First-principles data

At the TM level, the (110) surface of TiPt2Cu (P4/mmm) (4.6 Å film) shows a computed band gap of 0.00 eV.

According to HSE12s, the (11-20) surface of Hf4AuZnC2 (P-6m2) (8.1 Å film) has a work function of 3.35 eV.

According to PBEsol, Cd substituting for Al (next to 1 C and 3 N) in Al6C3N2 (R-3m) (1 in 18) has a computed widest gap near the Fermi level of 0.523 eV and a computed gap between filled and empty levels of 0.000 eV.

According to SevenNet-0 (machine-learned potential), a neutral Vac_Mg center (next to 2 Ag, 8 Ca and 4 Mg) in Ca3Mg2Ag (C2/m, #12) (36-atom supercell, referenced to the pure elements) has a formation energy of 0.27 eV.